Computed values

Formula & Symmetry & Functional & Calculated band gap [eV] \\
\hline
NaLuTiO4 & P-421m & r²SCAN+rVV10 & 2.85 \\
lithium vanadium molybdenum oxide (LiVMoO$_6$) & Cm, no. 8 & r²SCAN+U & 3.17 \\
gallium titanium oxide (Ga$_2$TiO$_5$) & Cmcm, no. 63 & DD-r²SCANH with spin-orbit coupling & 5.53 \\
intermetallic ThAu$_2$ & P6/mmm, no. 191 & DFT (PBE) & 0.00 \\